O-site F dopant in low-density a-InGaZnO<sub>4</sub> (5.53 g/cc), O site with Zn–O = 1.98 Å and In–O = 2.15, 2.40, 2.40 Å before defect formation
functional: HISS
remark: a learned potential made the glass; not checked against measurements; one site in one model
reaction energy for filling the oxygen vacancy with ½F<sub>2</sub> (charge state 0 → +1, Fermi level at the CBM, negative if favorable): -4.17 eV
reaction energy for filling the oxygen vacancy with ½F<sub>2</sub> (charge state +2 → +1, Fermi level at the CBM, negative if favorable): -4.76 eV

substitutional Hf at the Ta site 1.3 Å below the Al-terminated Al<sub>3</sub>Ta(110) surface
functional: rev-vdW-DF2
Hf z-coordinate relative to the top atoms of the clean slab (positive towards vacuum): -1.15 Å
off-site relaxation distance of hafnium: 0.11 Å
Hf–Al nearest-neighbour distance: 2.74 Å
net Bader charge of Hf: 0.62 e
maximum atomic displacement d<sub>max</sub> in the host: 0.07 Å

an N vacancy near the interface of Si3N4 on Si(111), 2.2 Å into the amorphous Si3N4 from interface 2, at a site bonded to 3 Si
functional: HSE06
remark: one site in one model
net spin magnetic moment in charge state +1: 0.00 μ_B
closest Si–Si distance across the vacancy at charge +1: 2.49 Å

aqueous cleavage of the Zn-O bond of Zn(OH)(H2O)2-OGa(OH)2(H2O) (a cluster model of an oxide of In, Ga, Zn or Sn, such as IGZO or ITO) by H2O2 (keeping its O-O bond), 3 extra explicit H2O, [etchant] = 1 M, incoming ligand coordinates to the metal first
functional: ωB97M-V/C-PCM//B3LYP-D4
remark: this method missed its lab check; the change with temperature is unreliable; the metal has fewer neighbors than in many solids, so may react far more easily than its film; the metal may hold too few waters; ωB97M-V's barriers on metals are below measured ones; forms with a further bridge, which can be much lower, were left out
log10(k<sub>Eyring</sub>/s⁻¹) per bond at 80 °C with 1 mol/L etchant: 8.8